Calculated properties

When a freestanding 0.71-nm-thick (001)-oriented thin film of TiSi$_2$ (space group Cmcm, orthorhombic) (thickness of 4 atomic planes) is calculated with PBEsol on rescaled r2SCAN geometries, the density of states at the Fermi level is 0.517 states/(eV atom). When randomly distributed Rh_Mo substitutional defects in Mo (space group Im$\bar{3}$m, cubic) (N$_{defects}$/N$_{sites}$ = 12.0/100) is calculated with LDA on PBEsol geometries, the density of states at the Fermi level is 0.80 states/(eV atom).